First-principles data

| compound | space group | system | functional | isomer shift against InSb (Sb) [mm/s] | quadrupole coupling (Sb) [mm/s] | field gradient Vzz (Sb) [×10²¹ V/m²] | field gradient's asymmetry (Sb) |
|---|---|---|---|---|---|---|---|
| InSb2O4Cl | P4/mmm, tetragonal | 121Sb nuclear gamma resonance (NGR) spectrum | r²SCAN | -6.39 | 8.95 | -20.4 | 0.00 |
| Sc4C2SbTe | P-6m2 | 121Sb Mössbauer spectrum | r²SCAN | -0.46 | 14.63 | -33.4 | 0.00 |
| SbKr3F11 | P-1, triclinic | 121Sb nuclear gamma resonance (NGR) spectrum | r2SCAN+rVV10 | 9.94 | 0.63 | -1.45 | 0.46 |
| ScLa3Sb2 | Immm, orthorhombic | 121Sb nuclear gamma resonance (NGR) spectrum | r2SCAN+rVV10 | 1.52 | 1.46 | -3.34 | 0.45 |
| Ba6SbS2Cl3 | C2/m, monoclinic | 121Sb nuclear gamma resonance (NGR) spectrum | r2SCAN+rVV10 | 1.13 | -1.39 | 3.17 | 0.12 |
| Pd3SbTe | Pmc21, orthorhombic | 121Sb nuclear gamma resonance (NGR) spectrum | r²SCAN | -0.23 | -7.27 | 16.6 | 0.17 |
| InCa2SbN | P4/mmm, tetragonal | 121Sb nuclear gamma resonance (NGR) spectrum | r²SCAN | 0.79 | 7.12 | -16.2 | 0.00 |
| Au9BaSb2 | R-3m, rhombohedral | 121Sb nuclear gamma resonance (NGR) spectrum | r²SCAN | -3.35 | 3.10 | -7.06 | 0.00 |